Calculated properties

ZrCl4 adsorbed on AlN(10-10), with one NH2 on each top Al and one H on each top N, coverage 1.08 per nm², intact by rev-vdW-DF2//r²SCAN+rVV10 (remark: not checked against measurements) -> ΔE<sub>ads</sub> (negative means binding) -1.81 eV
W(NtBu)2(NMe2)2 adsorbed on Ge(100)-(2×1), with one OH and one H on each dimer, and every OH on the same side of the row, coverage 0.39 per nm², intact by HSE06-D3//r²SCAN+rVV10 (remark: not checked against measurements) -> ΔE<sub>ads</sub> (negative means binding) -0.98 eV
SF<sub>6</sub> adsorbed on bare hexagonal La<sub>2</sub>O<sub>3</sub>(0001), intact molecule, surface coverage 0.83 nm^-2 by r²SCAN+rVV10 (remark: not checked against measurements; at best metastable, as a reacted form is lower in r2SCAN+rVV10) -> ΔE<sub>ads</sub> (negative means binding) -0.31 eV
SiH2(NEt2)2 adsorbed on fluorinated rutile SnO2(110), with 4.7 terminal F and 4.7 bridging F per nm², coverage 0.58 per nm², intact by r²SCAN+rVV10 (remark: not checked against measurements; the gap nearly closes, so it's sensitive to the cell and method; depends on the slab's thickness; at best metastable, as a reacted form is lower in r2SCAN+rVV10) -> ΔE<sub>ads</sub> (negative means binding) -1.70 eV
SiMe3(NMe2) adsorbed on fluorinated bixbyite In2O3(111), with 10.1 F per nm², intact molecule, surface coverage 0.56 nm^-2 by rev-vdW-DF2//r²SCAN+rVV10 (remark: not checked against measurements; one of several forms of this termination) -> ΔE<sub>ads</sub> (negative means binding) -1.25 eV
Ru(acac)3 adsorbed on Ru(10-15) precovered with 5.9 NH per nm², 1.69 nm² cell, acac: acetylacetonate by optB88-vdW//rev-vdW-DF2 (remark: the same calculation in rev-vdW-DF2 missed its lab check on clean surfaces; the layer rearranges into a higher form than its reference, and a lower one may exist; the search may have missed a lower arrangement of the layer) -> binding energy to the surface (negative if bound) -2.62 eV, adsorption energy difference from the bare surface (positive if weaker) 3.01 eV
Co(acac)3 adsorbed on Co/Si-terminated CoSi(100) precovered with 20.5 Co per nm², 1.56 nm² cell, acac: acetylacetonate by optB88-vdW//rev-vdW-DF2 (remark: the same calculation in rev-vdW-DF2 missed its lab check on clean surfaces) -> binding energy to the surface (negative if bound) -2.81 eV, adsorption energy difference from the bare surface (positive if weaker) -0.49 eV
Ir(hfac)(CO)2 adsorbed on Ir(111) precovered with 15.5 Zn per nm², 1.61 nm² cell, hfac: hexafluoroacetylacetonate by RPBE//rev-vdW-DF2 (remark: the same calculation in rev-vdW-DF2 missed its lab check on clean surfaces) -> binding energy to the surface (negative if bound) 1.12 eV
Si<sub>3</sub>H<sub>8</sub> on Si-terminated tetragonal WSi<sub>2</sub>(112) in the presence of preadsorbed fluorine (14.5 × 10¹⁴ atoms/cm²), A = 1.24 nm² by RPBE//rev-vdW-DF2 (remark: the same calculation in rev-vdW-DF2 missed its lab check on clean surfaces; the surface itself rearranges; the layer rearranges into a lower form than its reference; the layer has a lower arrangement that the search missed; may include a further rebuilding of the surface) -> binding energy to the surface (negative if bound) 0.30 eV, adsorption energy difference from the bare surface (positive if weaker) 0.02 eV
Co(CO)3(NO) adsorbed on Si-terminated CoSi2(111) precovered with 3.6 CO per nm², 1.12 nm² cell by optB88-vdW//rev-vdW-DF2 (remark: the same calculation in rev-vdW-DF2 missed its lab check on clean surfaces) -> binding energy to the surface (negative if bound) -0.69 eV
O<sub>2</sub>/graphite(0001), intact molecule, surface coverage 0.77 nm^-2 by rev-vdW-DF2//r²SCAN+rVV10 (remark: not checked against measurements) -> ΔE<sub>ads</sub> (negative means binding) -0.12 eV
SiMe3(NHSiMe3) adsorbed on chlorinated rutile TiO2(110), with 2.6 terminal Cl and 2.6 bridging Cl per nm², coverage 0.87 per nm², intact by HSE06-D3//r²SCAN+rVV10 (remark: not checked against measurements; depends on the slab's thickness) -> ΔE<sub>ads</sub> (negative means binding) -1.12 eV
Al(CH<sub>3</sub>)<sub>2</sub>F/RuAl(110) with mixed Al/Ru termination by r²SCAN+rVV10//rev-vdW-DF2 (remark: the same calculation in rev-vdW-DF2 missed its lab check; some starts fell apart, so it may be short-lived; the slab's lower magnetic state isn't used) -> binding energy to the surface (negative if bound) -2.08 eV, formation energy (reference phases: Al(s), CH<sub>4</sub>(g), HF(g), H<sub>2</sub>(g)) -2.07 eV
NH<sub>2</sub> on GaAs(100)-(2×2) terminated by As-S dimers, intact molecule, surface coverage 0.78 nm^-2 by rev-vdW-DF2//r²SCAN+rVV10 (remark: not checked against measurements; a bond of the surface opens) -> ΔE<sub>ads</sub> (negative means binding) -1.85 eV
Si<sub>2</sub>H<sub>6</sub>/Rh(211) with 1.7 acac nm⁻² preadsorbed, 1.78 nm² cell, acac: acetylacetonate by rev-vdW-DF2 (remark: this method missed its lab check on clean surfaces; it may split as it lands) -> binding energy to the surface (negative if bound) -0.35 eV
SiHCl3 adsorbed on Si-terminated C54-TiSi2(111) precovered with 3.7 N(CH3)2 per nm², 1.36 nm² cell by r²SCAN+rVV10//rev-vdW-DF2 (remark: the same calculation in rev-vdW-DF2 missed its lab check on clean surfaces) -> binding energy to the surface (negative if bound) -0.41 eV
MoH2Cp2 adsorbed on Mo(111) by r²SCAN+rVV10//rev-vdW-DF2 (remark: the same calculation in rev-vdW-DF2 missed its lab check; an adsorbate's ring lies on the surface, and has nearly left its metal; some starts fell apart, so it may be short-lived) -> binding energy to the surface (negative if bound) -5.76 eV, ΔE<sub>f</sub> (vs. Mo(s), CH<sub>4</sub>(g), H<sub>2</sub>(g)) 7.41 eV
Mo(PF<sub>3</sub>)<sub>6</sub> on tetragonal MoSi<sub>2</sub>(112), Si-terminated, precovered with PF<sub>3</sub> (1.8 nm⁻²), A = 1.65 nm² by optB88-vdW//rev-vdW-DF2 (remark: the same calculation in rev-vdW-DF2 missed its lab check on clean surfaces; the layer rearranges into a lower form than its reference) -> binding energy to the surface (negative if bound) -0.96 eV, adsorption energy difference from the bare surface (positive if weaker) -0.23 eV
Cu(dmap)2 adsorbed on Al-terminated θ-CuAl2(001) precovered with 2.7 CH3CH(CH2)CH3 per nm², 1.83 nm² cell, dmap: 1-dimethylamino-2-propoxide by RPBE//rev-vdW-DF2 (remark: the same calculation in rev-vdW-DF2 missed its lab check on clean surfaces; the surface itself rearranges; the layer rearranges into a higher form than its reference, and a lower one may exist; the search may have missed a lower arrangement of the layer) -> binding energy to the surface (negative if bound) 0.01 eV
Al(CH<sub>3</sub>)<sub>2</sub>Cl on Al/Rh-terminated RhAl(110) with 3.0 preadsorbed PF<sub>3</sub> per nm², A = 1.01 nm² by RPBE//rev-vdW-DF2 (remark: the same calculation in rev-vdW-DF2 missed its lab check on clean surfaces) -> binding energy to the surface (negative if bound) 0.24 eV, adsorption energy difference from the bare surface (positive if weaker) 0.80 eV
TaCl<sub>5</sub> adsorbed on an α-cristobalite SiO<sub>2</sub>(101) slab carrying 4.9 F per nm², intact molecule, surface coverage 0.61 nm^-2 by HSE06-D3//r²SCAN+rVV10 (remark: not checked against measurements) -> ΔE<sub>ads</sub> (negative means binding) -0.64 eV
SiH<sub>3</sub>N(CH<sub>3</sub>)<sub>2</sub> adsorbate on a Sc/Si-terminated ScSi(010) slab (bulk axes c < a < b) by optB88-vdW//rev-vdW-DF2 (remark: the same calculation in rev-vdW-DF2 missed its lab check; some starts fell apart, so it may be short-lived) -> binding energy to the surface (negative if bound) -1.73 eV, reaction energy of formation from gaseous CH<sub>4</sub>, NH<sub>3</sub>, SiH<sub>4</sub> and H<sub>2</sub> -0.16 eV
WF6 adsorbed on bare Au(111), coverage 0.86 per nm², intact by vdW-DF2 (remark: the same calculation in r2SCAN+rVV10 missed its lab check; the real surface's reconstruction is left out) -> ΔE<sub>ads</sub> (negative means binding) -0.33 eV
SiMe4 adsorbed on amorphous Al2O3 with 7.2 F per nm², intact molecule, surface coverage 0.90 nm^-2 by RPBE-D3//r²SCAN+rVV10 (remark: not checked against measurements; one small patch, and a learned potential made the glass; the surface is metastable, as it has a lower form) -> ΔE<sub>ads</sub> (negative means binding) -0.59 eV